Calculated properties

1. rhombohedral LiPaNSe (R-3m, no. 166): HSE06 (remark: HSE06's gap comes out well under the semilocal one, so its electrons may have settled in another state) computed band gap 0.2 eV
2. orthorhombic Ti5RhGa6 (Immm, no. 71): r2SCAN colour CIELAB (L*) 77, colour CIELAB (a*) 0.00, colour CIELAB (b*) 5, colour CIELAB (C*) 5
3. tetragonal Sc2MgCu (P4/mmm, no. 123): r2SCAN interband ε2 (0.5 eV) 66, interband ε2 (0.75 eV) 47, interband ε2 (1 eV) 33, interband ε2 (1.25 eV) 23, interband ε2 (1.5 eV) 18, interband ε2 (2 eV) 13
4. rhombohedral CsAuCl2 (R-3m, no. 166): HSE06 computed band gap 5.0 eV
5. monoclinic In2Sn2S3 (C2/c, no. 15): r²SCAN+rVV10 formation energy -0.4 eV per atom
6. PbTaF7 (P21/m): r2SCAN bulk over shear modulus 2.17, longitudinal sound speed 3.53 km/s, transverse sound speed 1.89 km/s, mean sound speed 2.11 km/s, Debye temperature 263 K, minimum lattice thermal conductivity 0.72 W/(m K)
7. tetragonal NdPS4 (I4_1/acd, no. 142): HSE06 (remark: 4f levels left out) computed band gap 3.3 eV
8. triclinic C11H12ClNO4 (P-1, no. 2): r²SCAN+rVV10 shifted to the HSE06 gap refractive index at long wavelengths 1.83, electronic permittivity 3.35, refractive index at 589 nm 1.91, birefringence at long wavelengths 0.509, birefringence at 589 nm 0.617, Abbe number 12
9. triclinic IrTeSe2 (P1, no. 1): r2SCAN elastic constant (C45) -2.3 GPa, elastic constant (C46) 1.9 GPa, elastic constant (C56) -0.6 GPa
10. cubic K2FePuO6 (Fm-3m, no. 225): r²SCAN+U field gradient Vzz (K) 0.00 ×10²¹ V/m², field gradient Vzz (Fe) 0.00 ×10²¹ V/m², field gradient Vzz (Pu) 0.00 ×10²¹ V/m², field gradient Vzz (O) 8.02 ×10²¹ V/m², field gradient's asymmetry (O) 0.00, quadrupole coupling size (O) 4.96 MHz
11. triclinic C16H17NO6 (P-1, no. 2): r²SCAN+rVV10 hole mass (at 15° from the normal to the bc plane) 6.2 m_e, hole mass (at 10° from c) 14 m_e, hole mass (at 6° from the normal to the ac plane) 41 m_e
12. monoclinic BaSr3Zr4Se12 (Pm, no. 6): r²SCAN+rVV10 formation energy -1.9 eV per atom
13. monoclinic KNa2Ag2Br5 (C2/m, no. 12): r²SCAN+rVV10 electrons per atom (filled shells, K 3p) 6.0, band centre from the valence band top (filled shells, K 3p) -12.53 eV, electrons per atom (filled shells, Ag 4d) 9.9, band centre from the valence band top (filled shells, Ag 4d) -1.96 eV, electrons per atom (filled shells, Br 4p) 5.7, band centre from the valence band top (filled shells, Br 4p) -2.14 eV
14. RbKAuP (P21/m): r²SCAN+rVV10 nearest neighbours (Au–P) 2.40 Å, nearest neighbours (K–P) 3.30 Å, nearest neighbours (Rb–K) 3.40 Å
15. trigonal Na3ScBr6 (P-31c, no. 163): r²SCAN+rVV10 electron density of states mass 19 m_e, effective density of conduction states at 300 K 2.1e+21 per cm³, distance to the next conduction band 0.00 eV, hole mass 5.2 m_e, hole density of states mass 5.7 m_e, effective density of valence states at 300 K 3.4e+20 per cm³
16. monoclinic Sr3Ga2N4 (C2/c, no. 15): r2SCAN energy above hull 12 meV/atom, cohesive energy 4.14 eV/atom, density 5.40 g/cm³ [measured: Sr3Ga2N4 (orthorhombic): density = 5.204 g/cm³ (calculated from X-ray cell)]
17. Li3SbSe4 (I-42m): r²SCAN+rVV10 formation energy -0.9 eV per atom
18. VAl13 (C2/m): r2SCAN colour CIELAB (L*) 90, colour CIELAB (a*) 0.00, colour CIELAB (b*) 0.00, colour CIELAB (C*) 0.00
19. triclinic Li2PbUCl8 (P-1, no. 2): r²SCAN+U net magnetic moment 0.2 μB per atom
20. monoclinic YICl2 (C2/m, no. 12): r²SCAN+rVV10 mean Bader charge (Y) 2.11 e, mean Bader charge (I) -0.64 e, mean Bader charge (Cl) -0.74 e
21. tetragonal Ba2Ca4Ni (I4/mmm, no. 139): r2SCAN magnetisation 0.015 T, spin polarisation at Fermi level 22 %
22. rhombohedral FeCu3 (R-3m, no. 166): r2SCAN plasma frequency 7.07 eV, rms Fermi velocity 7.02 ×10⁵ m/s, resistivity times mean free path 8.13 ×10⁻¹⁶ Ω m², lowest plasma frequency 6.40 eV, highest plasma frequency 7.38 eV, resistivity times mean free path along best axis 7.28 ×10⁻¹⁶ Ω m²
23. orthorhombic TaV2C (Cmcm, no. 63): r2SCAN elastic constant (C11) 506 GPa, elastic constant (C12) 169 GPa, elastic constant (C13) 162 GPa, elastic constant (C22) 423 GPa, elastic constant (C23) 190 GPa, elastic constant (C33) 465 GPa
24. orthorhombic YNi4Zn (Cmmm, no. 65): r2SCAN states at the Fermi level 0.68 per eV per atom